* BaCu(CO3)F2 (space group Pbcm, #57): r2SCAN rms displacement at 298 K (Ba, a) 0.098 Å, rms displacement at 298 K (Ba, b) 0.098 Å, rms displacement at 298 K (Ba, c) 0.089 Å, rms displacement at 298 K (Cu, a) 0.090 Å, rms displacement at 298 K (Cu, b) 0.085 Å, rms displacement at 298 K (Cu, c) 0.090 Å
* Ba3Fe2WO9 (space group P6_3mc, #186): r2SCAN+U rms displacement at 298 K (O, c) 0.091 Å, rms displacement at 298 K (O, perpendicular to c) 0.089 Å
* CsMnF4·2H2O (space group C2/c, #15): r2SCAN+U rms displacement at 298 K (O, a) 0.155 Å, rms displacement at 298 K (O, b) 0.201 Å, rms displacement at 298 K (O, c) 0.148 Å, rms displacement at 298 K (H, a) 0.178 Å, rms displacement at 298 K (H, b) 0.215 Å, rms displacement at 298 K (H, c) 0.183 Å
* Ba2VO4 (space group P2_1/c, #14): r2SCAN+U rms displacement at 298 K (Ba, a) 0.104 Å, rms displacement at 298 K (Ba, b) 0.087 Å, rms displacement at 298 K (Ba, c) 0.098 Å, rms displacement at 298 K (V, a) 0.080 Å, rms displacement at 298 K (V, b) 0.076 Å, rms displacement at 298 K (V, c) 0.082 Å
* Zr2Cu2In (space group P4_2/mnm, #136): r2SCAN rms displacement at 298 K (Zr, c) 0.073 Å, rms displacement at 298 K (Zr, perpendicular to c) 0.073 Å, rms displacement at 298 K (Cu, c) 0.084 Å, rms displacement at 298 K (Cu, perpendicular to c) 0.077 Å, rms displacement at 298 K (In, c) 0.090 Å, rms displacement at 298 K (In, perpendicular to c) 0.075 Å
* Mg2ZnBi2 (space group Ibam, #72): r2SCAN+rVV10 rms displacement at 298 K (Mg, a) 0.148 Å, rms displacement at 298 K (Mg, b) 0.160 Å, rms displacement at 298 K (Mg, c) 0.142 Å, rms displacement at 298 K (Zn, a) 0.132 Å, rms displacement at 298 K (Zn, b) 0.157 Å, rms displacement at 298 K (Zn, c) 0.148 Å
* ZrCuSiAs-type LaZnAsO (space group P4/nmm, #129): r2SCAN rms displacement at 298 K (O, c) 0.096 Å, rms displacement at 298 K (O, perpendicular to c) 0.079 Å
* SrCa3S4 (space group Cmmm, #65): r2SCAN rms displacement at 298 K (S, a) 0.088 Å, rms displacement at 298 K (S, b) 0.088 Å, rms displacement at 298 K (S, c) 0.088 Å
* Sr3EuRhO6 (space group R-3c, #167): r2SCAN rms displacement at 298 K (Sr, c) 0.075 Å, rms displacement at 298 K (Sr, perpendicular to c) 0.076 Å, rms displacement at 298 K (Eu, c) 0.057 Å, rms displacement at 298 K (Eu, perpendicular to c) 0.069 Å, rms displacement at 298 K (Rh, c) 0.052 Å, rms displacement at 298 K (Rh, perpendicular to c) 0.058 Å
* yttrium fluoride (space group Cmcm, #63): r2SCAN rms displacement at 298 K (Y, a) 0.061 Å, rms displacement at 298 K (Y, b) 0.076 Å, rms displacement at 298 K (Y, c) 0.065 Å, rms displacement at 298 K (F, a) 0.086 Å, rms displacement at 298 K (F, b) 0.088 Å, rms displacement at 298 K (F, c) 0.090 Å
* Zn3GaCr8S16 (space group R3m): r2SCAN rms displacement at 298 K (Zn, c) 0.089 Å, rms displacement at 298 K (Zn, perpendicular to c) 0.088 Å, rms displacement at 298 K (Ga, c) 0.081 Å, rms displacement at 298 K (Ga, perpendicular to c) 0.080 Å, rms displacement at 298 K (Cr, c) 0.073 Å, rms displacement at 298 K (Cr, perpendicular to c) 0.073 Å
* KY2CuS4 (space group Cmcm): r2SCAN rms displacement at 298 K (Cu, a) 0.113 Å, rms displacement at 298 K (Cu, b) 0.115 Å, rms displacement at 298 K (Cu, c) 0.100 Å, rms displacement at 298 K (S, a) 0.085 Å, rms displacement at 298 K (S, b) 0.093 Å, rms displacement at 298 K (S, c) 0.097 Å
* Nb4N5 (space group I4/m, #87): r2SCAN rms displacement at 298 K (Nb, c) 0.063 Å, rms displacement at 298 K (Nb, perpendicular to c) 0.058 Å, rms displacement at 298 K (N, c) 0.062 Å, rms displacement at 298 K (N, perpendicular to c) 0.062 Å
* HfNF (space group P2_1/c, #14): r2SCAN rms displacement at 298 K (F, a) 0.082 Å, rms displacement at 298 K (F, b) 0.111 Å, rms displacement at 298 K (F, c) 0.116 Å
* Co2InSnO6 (space group R3, #146): r2SCAN+U rms displacement at 298 K (Co, c) 0.068 Å, rms displacement at 298 K (Co, perpendicular to c) 0.059 Å, rms displacement at 298 K (In, c) 0.065 Å, rms displacement at 298 K (In, perpendicular to c) 0.061 Å, rms displacement at 298 K (Sn, c) 0.061 Å, rms displacement at 298 K (Sn, perpendicular to c) 0.054 Å
* K2LaCl5 (space group Pnma, #62): r2SCAN+rVV10 rms displacement at 298 K (K, a) 0.154 Å, rms displacement at 298 K (K, b) 0.146 Å, rms displacement at 298 K (K, c) 0.159 Å, rms displacement at 298 K (La, a) 0.128 Å, rms displacement at 298 K (La, b) 0.101 Å, rms displacement at 298 K (La, c) 0.114 Å
* Al4SnS7 (space group Pc): r2SCAN rms displacement at 298 K (Al, a) 0.101 Å, rms displacement at 298 K (Al, b) 0.105 Å, rms displacement at 298 K (Al, c) 0.105 Å, rms displacement at 298 K (Sn, a) 0.129 Å, rms displacement at 298 K (Sn, b) 0.118 Å, rms displacement at 298 K (Sn, c) 0.167 Å
* Sr2ScAlO5 (space group Cmc2_1, #36): r2SCAN rms displacement at 298 K (Sr, a) 0.068 Å, rms displacement at 298 K (Sr, b) 0.086 Å, rms displacement at 298 K (Sr, c) 0.089 Å, rms displacement at 298 K (Sc, a) 0.062 Å, rms displacement at 298 K (Sc, b) 0.072 Å, rms displacement at 298 K (Sc, c) 0.076 Å
* Cd2TeSe (space group I-42d): r2SCAN+rVV10 rms displacement at 298 K (Cd, c) 0.152 Å, rms displacement at 298 K (Cd, perpendicular to c) 0.154 Å, rms displacement at 298 K (Te, c) 0.133 Å, rms displacement at 298 K (Te, perpendicular to c) 0.133 Å, rms displacement at 298 K (Se, c) 0.128 Å, rms displacement at 298 K (Se, perpendicular to c) 0.133 Å
* Mg2HgS3 (space group Fdd2, #43): r2SCAN rms displacement at 298 K (S, a) 0.121 Å, rms displacement at 298 K (S, b) 0.114 Å, rms displacement at 298 K (S, c) 0.117 Å
* BiCuO3 (space group Pnma): r2SCAN rms displacement at 298 K (Bi, a) 0.084 Å, rms displacement at 298 K (Bi, b) 0.078 Å, rms displacement at 298 K (Bi, c) 0.092 Å, rms displacement at 298 K (Cu, a) 0.083 Å, rms displacement at 298 K (Cu, b) 0.072 Å, rms displacement at 298 K (Cu, c) 0.096 Å
* Ba6Y2W3O18 (space group R-3m, #166): r2SCAN rms displacement at 298 K (Ba, c) 0.089 Å, rms displacement at 298 K (Ba, perpendicular to c) 0.089 Å, rms displacement at 298 K (Y, c) 0.061 Å, rms displacement at 298 K (Y, perpendicular to c) 0.060 Å, rms displacement at 298 K (W, c) 0.058 Å, rms displacement at 298 K (W, perpendicular to c) 0.058 Å
* K3EuV2O8 (space group P2_1/m, #11): r2SCAN rms displacement at 298 K (V, a) 0.086 Å, rms displacement at 298 K (V, b) 0.089 Å, rms displacement at 298 K (V, c) 0.080 Å, rms displacement at 298 K (O, a) 0.139 Å, rms displacement at 298 K (O, b) 0.149 Å, rms displacement at 298 K (O, c) 0.127 Å
* Mn3Pd5 (space group Cmmm, #65): r2SCAN rms displacement at 298 K (Mn, a) 0.078 Å, rms displacement at 298 K (Mn, b) 0.082 Å, rms displacement at 298 K (Mn, c) 0.079 Å, rms displacement at 298 K (Pd, a) 0.078 Å, rms displacement at 298 K (Pd, b) 0.073 Å, rms displacement at 298 K (Pd, c) 0.074 Å
* Sr4Hf3SnO12 (space group P-1, #2): r2SCAN rms displacement at 298 K (Sn, a) 0.052 Å, rms displacement at 298 K (Sn, b) 0.052 Å, rms displacement at 298 K (Sn, c) 0.052 Å, rms displacement at 298 K (O, a) 0.084 Å, rms displacement at 298 K (O, b) 0.090 Å, rms displacement at 298 K (O, c) 0.087 Å
* NaBa4CuO4(CO3)2 (space group I-42m, #121): r2SCAN rms displacement at 298 K (C, c) 0.087 Å, rms displacement at 298 K (C, perpendicular to c) 0.102 Å, rms displacement at 298 K (O, c) 0.145 Å, rms displacement at 298 K (O, perpendicular to c) 0.131 Å
* Cu2GaF6 (space group Pnnm, #58): r2SCAN rms displacement at 298 K (F, a) 0.143 Å, rms displacement at 298 K (F, b) 0.120 Å, rms displacement at 298 K (F, c) 0.132 Å
* InSiTe3 (space group P-31m): r2SCAN+rVV10 rms displacement at 298 K (In, c) 0.169 Å, rms displacement at 298 K (In, perpendicular to c) 0.118 Å, rms displacement at 298 K (Si, c) 0.140 Å, rms displacement at 298 K (Si, perpendicular to c) 0.100 Å, rms displacement at 298 K (Te, c) 0.140 Å, rms displacement at 298 K (Te, perpendicular to c) 0.111 Å
* PbUO4 (space group Pbcm): r2SCAN rms displacement at 298 K (Pb, a) 0.106 Å, rms displacement at 298 K (Pb, b) 0.104 Å, rms displacement at 298 K (Pb, c) 0.138 Å, rms displacement at 298 K (U, a) 0.077 Å, rms displacement at 298 K (U, b) 0.064 Å, rms displacement at 298 K (U, c) 0.065 Å
* CuInSeS (space group Cc, #9): r2SCAN rms displacement at 298 K (Se, a) 0.103 Å, rms displacement at 298 K (Se, b) 0.100 Å, rms displacement at 298 K (Se, c) 0.102 Å, rms displacement at 298 K (S, a) 0.104 Å, rms displacement at 298 K (S, b) 0.101 Å, rms displacement at 298 K (S, c) 0.104 Å
* LiCa3RuO6 (space group R-3c, #167): r2SCAN rms displacement at 298 K (O, c) 0.088 Å, rms displacement at 298 K (O, perpendicular to c) 0.091 Å
* BaCa(CO3)2 (space group P21/m): r2SCAN rms displacement at 298 K (C, a) 0.088 Å, rms displacement at 298 K (C, b) 0.095 Å, rms displacement at 298 K (C, c) 0.097 Å, rms displacement at 298 K (O, a) 0.112 Å, rms displacement at 298 K (O, b) 0.115 Å, rms displacement at 298 K (O, c) 0.129 Å